Calculated properties

InGaZnO$_{4}$ in a low-density amorphous state at 5.24 g/cm³, Zn atom (bonded to 4 O; 3.07 Å from the defect) at an O vacancy (charge +2; the missing O was bonded to 1 In, 1 Ga and 1 Zn; nearest metals In at 1.8 Å, Zn at 2.1 Å, Ga at 2.5 Å, Zn at 2.8 Å and Zn at 3.1 Å) by LAK on r2SCAN geometries (remark: such values missed their lab check; a learned potential made the glass; includes a lasting rearrangement of the glass; the sign means little, as η is near 1) → ⁶⁷Zn C_Q 25.9 MHz
CF$_{3}$⁻ formation from Si(CF$_{3}$)$_{3}$ by gas-phase DEA with loss of neutral Si(CF$_{3}$)$_{2}$ by r2SCAN-D4//ωB97X-D3(BJ) (remark: not checked against measurements) → thermodynamic energy threshold E$_{thr}$ at 0 K 0.95 eV
CH$_{3}$C(O)CHCHCHC* → CH$_{2}$C(O)CHCHCHC* + H* on Rh(211) by r2SCAN+rVV10//rev-vdW-DF2 (remark: not checked against measurements; the slab's lower magnetic state isn't used) → ΔE$_{rxn}$ (species adsorbed separately) -0.11 eV
single gas-phase pair of neutral N and W atoms, lowest electronic state found, the interaction energy over the bare nuclei's repulsion by scalar-relativistic r2SCAN (remark: not checked against measurements; lacks spin-orbit coupling, which matters here) → φ(r = 0.8 Å) 0.0144, φ(r = 0.9 Å) 0.00900, φ(r = 1 Å) 0.00541, φ(r = 1.1 Å) 0.00299, φ(r = 1.2 Å) 0.00133, φ(r = 1.3 Å) 0.000189
unimolecular decomposition of SeS$_{2}$(g) to SeS(g) and S(g) by B2GP-PLYP-D3(BJ)//ωB97X-D3(BJ) (remark: not checked against measurements) → bond strength (BDE, 0 K) 2.07 eV
alpha-alumina in R-3c, No. 167, N$_{i}$ center, charge 0, spin 1/2, about C1 symmetry, nucleus: O with 4 Al at 1.81 to 2.04 Å, 3.3 Å from the atom with the most spin by r2SCAN on HSE06 geometries (remark: in a test radical the isotropic part was over 25% off the all-electron value) → ¹⁷O isotropic hyperfine coupling constant -14.8 MHz, anisotropic ¹⁷O hyperfine coupling constant b (A∥ = a + 2b) -5.85 MHz
interstitial O in amorphous In-Ga-Zn oxide (In:Ga:Zn = 3:2:1), at a site where it rests at charge 0 as a peroxide ion, with O bonded to Ga at 1.93 Å, In at 2.28 Å, and O bonded to In at 2.25 Å, Fermi level at the conduction band minimum, against ½O2 by DD-PBE0 (remark: a learned potential made the glass; not checked against measurements, and a related check on crystals missed; a single hole may be bound too weakly; one site in one model; a lower form of another sort isn't counted) → defect formation energy, q = -1 0.52 eV
MoPt$_{2}$ in Immm, No. 71, (010) top surface, current along [100], single crystal with fully diffuse surfaces by PBEsol + a Boltzmann size-effect model (remark: not checked against measurements; its bulk resistivity comes from a calculation that missed its lab check; the lattice has imaginary phonons at 295 K in one or more functionals) → film resistivity ρ at t = 5 nm, T = 295 K 12.7 μΩ-cm, film resistivity ρ at t = 10 nm, T = 295 K 10.5 μΩ-cm, film resistivity ρ at t = 20 nm, T = 295 K 9.40 μΩ-cm
thermal ALD, film: NbSi$_{2}$, starting surface: NbSi$_{2}$(10-12), Si-terminated, pulse sequence: NbBr$_{5}$, SiH$_{3}$N(CH$_{3}$)$_{2}$, doses: 10 Pa for 2 s then 100 Pa for 10 s, with 5 s purges by a mean-field microkinetic model on r2SCAN+rVV10//rev-vdW-DF2 (worse than guessing on published processes) (remark: this model missed its lab check; some by-products' volatility is assumed; saturation is unsure, as dense layers rebuild the surface; etching, with solid C favoured; that may be false, as this functional puts deposition too far uphill; the amount may depend on the film's assumed reach) → net Nb atom uptake per ALD cycle at 300 °C -5.0 atoms/nm², net Si atom uptake per ALD cycle at 300 °C -10 atoms/nm², net Nb atom uptake per ALD cycle at 400 °C -5.0 atoms/nm², net Si atom uptake per ALD cycle at 400 °C -10 atoms/nm²
gas-phase dissociation SiMe2(NMe2)2 → SiMe2(NMe2) + NMe2 by ωB97M-V//ωB97X-D3(BJ) (remark: not checked against measurements) → bond strength (BDE, 0 K) 4.17 eV
layered hexagonal GaN alloyed with Sr and Ti (12.5% and 12.5% of the cation sublattice, respectively), flat layers imposed, stress-free, one quasi-random Ga36Sr6Ti6N48 cell by HSE06 on r2SCAN+rVV10 geometries (remark: this method missed its lab check) → theoretical band-gap energy (counting any defect levels) 2.25 eV
In-Ga-Zn oxide (amorphous, 3:1:1 metal atomic ratio), O atom (bonded to 3 In; to 4 In without the defect; 3.22 Å from the defect) at interstitial H (charge -1; as H on metal; nearest metals In at 1.8 Å, Ga at 1.9 Å, In at 2.8 Å, In at 3.0 Å and In at 3.2 Å) by LAK on r2SCAN geometries (remark: such values missed their lab check; a learned potential made the glass; usually not the lowest form at this charge) → ¹⁷O quadrupole coupling constant (C_Q) 2.63 MHz
product complex of the gas-phase silylation Sc(MeCp)3 + SiH4 → Sc(MeCp)2(SiH3) + MeCpH, singlet; MeCpH: 1-methylcyclopentadiene by ωB97M-V//ωB97X-D3(BJ) (remark: not checked against measurements) → H$_{rel}$ (298 K, separated reactants as zero) 45.0 kJ/mol
Si(110) with a monolayer of H (one on each outermost Si atom), etch step (*Si)(*SiH)2SiH + H2O(g) → (*SiH)2SiH(OH) + *SiH (H2O breaking the Si-Si back bond), 1.25 nm² cell by r2SCAN+rVV10 (remark: so low a frequency is only rough) → lower limit on the imaginary-mode frequency ν$_{i}$ at the saddle point 174 1/cm
TiSi$_{2}$ (titanium disilicide) in Fddd, No. 70, Cl$_{Si}$ center, with a the shortest axis and c the longest by r²SCAN (remark: not checked against measurements) → relative formation energy of Cl (most stable site = 0) under extreme Ti-rich conditions, at which a native defect forms at no energy cost 0.00 eV, relative formation energy of Cl (most stable site = 0) under extreme Si-rich conditions, at which a native defect forms at no energy cost 0.21 eV, formation energy above that of the most favorable Cl site, for chemical potentials at the middle of their allowed range 0.00 eV
amorphous In-Ga-O with In:Ga = 1:1, O atom (bonded to 1 In and 2 Ga; to 2 In and 1 Ga without the defect; 1.98 Å from the defect) at an O vacancy holding one H (charge +1; as H on metal; the missing O was bonded to 1 In and 2 Ga; nearest metals Ga at 1.8 Å, Ga at 2.2 Å, In at 2.5 Å, Ga at 2.8 Å and In at 3.6 Å) by HSE06 on r2SCAN geometries (remark: such values missed their lab check; a learned potential made the glass) → ¹⁷O quadrupole coupling constant (C_Q) 6.61 MHz
the gas-phase reaction Ge(CF3)Cl3 → GeCl3 + CF3 by a collision-limit estimate on r2SCAN-D4//PBE0-D3(BJ) (remark: not checked against measurements) → log10 of an upper bound on the high-pressure rate constant in s⁻¹ at 200 °C -8.6, log10 of an upper bound on the high-pressure rate constant in s⁻¹ at 300 °C -3.7, log10 of an upper bound on the high-pressure rate constant in s⁻¹ at 400 °C -0.2
wurtzite gallium nitride, H$_{i}$ center, charge 0, spin 1/2, about C3v symmetry, nucleus: N with 4 Ga at 1.94 to 1.95 Å, 5.18 Å from the atom with the most spin, mean of 3 alike by r2SCAN on HSE06 geometries (remark: this charge is never the stable one; in a test radical the isotropic part was over 25% off the all-electron value) → isotropic hyperfine parameter A$_{iso}$ of ¹⁴N 2.67 MHz, dipolar hyperfine coupling T of ¹⁴N (A∥ = A$_{iso}$ + 2T) 0.37 MHz
amorphous Si3N4 with 4.3 NH2 and 4.3 NH per nm², reaction [C5HF6O2]* + HfCl4 → Cl* + [C5HF6O2]HfCl3 at a full inhibitor layer of hexafluoroacetylacetone (enol) (bound by Hhfac + NH2* → C5HO2F6* + NH3; 1.7 per nm²), less one molecule per cell,, 1.16 nm² cell, gas at 10 Pa by transition-state theory on HSE06-D3(BJ)//r2SCAN+rVV10 (remark: not checked against measurements; from a constrained structure, not a true saddle; its edge-sharing tetrahedra may be unusually reactive; one patch of a glass that a learned potential made; other bonds change too; the slab has a lower form; with estimated vibrations) → lg(r$_{net}$ / s⁻¹) per site, competing pathways excluded, T = 150 °C -12.7, lg(r$_{net}$ / s⁻¹) per site, competing pathways excluded, T = 250 °C -7.8, lg(r$_{net}$ / s⁻¹) per site, competing pathways excluded, T = 350 °C -4.4
free-standing monolayer phosphorene with an Fe adatom by r2SCAN+rVV10+SOC (remark: depends on the cell's size; the same atoms are lower as another defect; such values missed their lab check) → (0/-) defect level above the top of the valence band 1.31 eV, (0/-) defect level below the bottom of the conduction band -0.28 eV, CTL (0/-1) w.r.t. vacuum -3.88 eV
the aqueous conversion of [Ce(C2O4)(H2O)6]⁺ (square antiprismatic, doublet, ligand bound by 2 carboxyl O) to [Ce(C2O4)(H2O)7]⁺ (capped square antiprismatic, doublet, ligand bound by 2 carboxyl O), balanced by liquid water; ligand, in any protonation state: oxalate by ωB97M-V/SMD//B3LYP-D4 with 12 explicit outer waters and a learned potential's vibrations (remark: not checked against measurements; unsure by about 10 kJ/mol) → standard Gibbs energy difference (products − reactants) at 25 °C 41.0 kJ/mol
the aqueous oxidation of the Si-H bond of Si(OSiH3)2(SiH3)-H (a cluster model of silicon's native oxide) by peracetic acid, 3 further explicit waters, etchant at 1 mol/L, multistep oxidation by r2SCAN-D4/SMD//B3LYP-D4 (remark: this method missed its lab check) → ΔG(separated reactants → reactant complex) at 25 °C 27.3 kJ/mol, ΔG(separated reactants → TS1) for Si-O formation with 2 H transfers at 25 °C 56.0 kJ/mol, ΔG of the adduct intermediate with respect to the separate reactants at 25 °C 53.4 kJ/mol, ΔG‡ of TS2 for H transfer with O–H formation, Si–H cleavage and O–O cleavage at 25 °C, measured from the separated reactants 55.5 kJ/mol, ΔG(separated reactants → product complex) at 25 °C -431.6 kJ/mol
gas-phase dissociative electron attachment e⁻ + HfMeF2 → HfF2⁻ + CH3 by r2SCAN-D4//ωB97X-D3(BJ) (remark: not checked against measurements) → thermodynamic energy threshold E$_{thr}$ at 0 K 2.25 eV
reaction Ru(chd)(CO)2* → Ru(CO)2* + chd* on Ru/Si-terminated CsCl-type RuSi(110), chd: 1,3-cyclohexadiene by rev-vdW-DF2 → Ru-C bond length in the transition state (breaking bond) 2.99 Å, magnitude of the imaginary vibrational wavenumber at the saddle point, slab kept rigid 30 1/cm, net adsorbate charge at the transition state from Bader analysis -0.84 e, zero-point energy correction to the forward activation energy -0.06 eV
gas-phase dissociation GeMe2(vinyl)⁻ → GeMe2⁻ + C2H3 by ωB97M-V//ωB97X-D3(BJ) (remark: not checked against measurements) → 0 K dissociation energy 3.28 eV
clean Ru(0001), reaction SiMe2(tBu)(NMe2) → C8H20NSi* + H* (by C-H scission; SiMe2(tBu)(NMe2) = (tert-butyl)(dimethylamino)dimethylsilane), 1.01 nm² cell, gas at 10 Pa by transition-state theory on optB88-vdW//r2SCAN+rVV10 (remark: r2SCAN+rVV10 missed its lab check on sticking probabilities) → Arrhenius activation energy for reaction from the adsorbed state (250 °C) 0.36 eV, log10 of the surface reaction rate constant relative to the adsorbed state, k in s⁻¹, T = 250 °C 9.1, log10 of the back-reaction rate constant in s⁻¹ at 250 °C 2.7, log10 of the reactive sticking coefficient at 250 °C -1.1
α-cristobalite SiO2(101) with 4.9 F per nm², etch step (*O)2SiF2 + CH3F(g) → (*O)SiF3 + *OCH3 (CH3F breaking the Si-O back bond; once the site has reacted with 1 HF), 1.63 nm² cell by r2SCAN+rVV10 (remark: not checked against measurements) → E$_{ads}$ of the reactant (negative if bound) -0.30 eV, reaction energy from separated reactants to product -0.38 eV, reaction energy E$_{rxn}$ of product formation at the best site located, referenced to infinitely separated reactants -0.49 eV
MoP$_{2}$ (molybdenum diphosphide) in Cmc2$_{1}$, No. 36, r2SCAN structure, axes a < c < b by r²SCAN → ballistic-limit conductance per cross-sectional area, current crossing the (001) plane 0.184 ×10¹⁵ S/m², ballistic-limit conductance per cross-sectional area, current crossing the (100) plane 0.165 ×10¹⁵ S/m², ballistic-limit conductance per cross-sectional area, current crossing the (010) plane 0.0916 ×10¹⁵ S/m², ballistic-limit conductance per cross-sectional area, current crossing the (110) plane 0.162 ×10¹⁵ S/m², ballistic-limit conductance per cross-sectional area, current crossing the (101) plane 0.168 ×10¹⁵ S/m², ballistic-limit conductance per cross-sectional area, current crossing the (011) plane 0.178 ×10¹⁵ S/m²
a free-standing (010) film of 4 cation layers cut from non-polar orthorhombic (Pbcn) HfO2, indexed on a 4.9 × 5.7 × 5.2 Å cell, bare by r2SCAN+rVV10 (remark: this method missed its lab check) → percent change in the distance between cation planes 1 and 2 with respect to the bulk (counting inward from each surface and averaging the two) -2.4 %, percent change in the distance between cation planes 2 and 3 with respect to the bulk (counting inward from each surface and averaging the two) -1.0 %
Al3Ni in Pnma, 0.2 at.% excess Al by PBEsol + transition-state theory with r2SCAN vibrations (remark: the same calculation in r2SCAN missed its lab check on diffusion in compounds; leaves out a mechanism that could be faster; a lower path may exist) → local Arrhenius slope at 300 °C, as an activation energy, of the net-transport (not tracer) diffusivity of Al in the a direction 2.44 eV, log₁₀(D$_{a}$ / cm² s⁻¹) for net Al transport at 100 °C (non-tracer) -33.2, log₁₀(D$_{a}$ / cm² s⁻¹) for net Al transport at 300 °C (non-tracer) -21.8, log₁₀(D$_{a}$ / cm² s⁻¹) for net Al transport at 400 °C (non-tracer) -18.6
the aqueous oxidation of the Ge-Ge bond of Ge(GeH3)3-GeH3 (a cluster model of germanium) by HO2⁻, 3 further explicit waters, etchant at 1 mol/L, multistep oxidation by ωB97M-V/C-PCM//B3LYP-D4 (remark: this method missed its lab check; no saddle was found, so a constrained structure stands in for it) → relative Gibbs free energy of TS1 (Ge-O bond making, Ge-Ge bond breaking, 25 °C, separated reactants = 0) 56.2 kJ/mol
In-Ga-Zn oxide (amorphous, 1:3:6 metal atomic ratio), Ga atom (neighbours O at 1.84, 1.86 and 1.90 Å; H at 1.53 Å; nearest metal Zn at 2.99 Å; 1.53 Å from the defect) at an O vacancy holding two H (charge 0; as two H on metals; the missing O was bonded to 1 In, 1 Ga and 1 Zn; nearest metals Ga at 2.2 Å, Zn at 2.2 Å, In at 2.3 Å, Zn at 3.3 Å and Zn at 3.5 Å) by r²SCAN (remark: not checked against measurements; a learned potential made the glass; with the core hole its sign may differ) → initial-state gallium 1s core-electron binding energy minus its mean value in the film without defects -0.19 eV, initial-state ΔBE(Ga 1s) vs. the same atom without the defect -0.48 eV